{"compound": "cobalt disilicide", "space_group": "Fm3̄m, no. 225", "system": "C1 (fluorite) structure, fully relaxed tensile deformation in the [210] direction", "method": "r²SCAN", "remark": "past the first instability in r2SCAN", "min. Si-Si distance at max. stress (neighbors defined at zero strain) [Å]": 2.41, "max. Si-Si interatomic distance at max. stress (zero-strain neighbor list) [Å]": 3.60, "shortest interatomic distance d(Co–Si) at the highest stress for pairs that were neighbours before straining [Å]": 2.36, "length of the longest original Co–Si bond at the stress maximum [Å]": 2.65}
{"compound": "Σ59 (7-13)[11-2] symmetric tilt grain boundary in diamond-cubic Si", "method": "r²SCAN", "smallest Si-Si interatomic spacing [Å]": 2.27}
{"compound": "C54 TiSi₂ (023) twin boundary", "system": "cell setting with a < b < c", "method": "r²SCAN", "smallest distance between two Si atoms [Å]": 2.31, "nearest-neighbor Si-Ti distance (shortest) [Å]": 2.44, "smallest distance between two Ti atoms [Å]": 3.00}
{"compound": "tungsten disilicide", "space_group": "I4/mmm, no. 139", "system": "C11b structure, uniaxial tension along [100], all other stress components relaxed", "method": "r²SCAN", "remark": "past the first instability in r2SCAN", "min. Si-Si distance at max. stress (neighbors defined at zero strain) [Å]": 2.5, "max. Si-Si interatomic distance at max. stress (zero-strain neighbor list) [Å]": 2.76, "shortest interatomic distance d(W–Si) at the highest stress for pairs that were neighbours before straining [Å]": 2.59, "length of the longest original W–Si bond at the stress maximum [Å]": 2.72}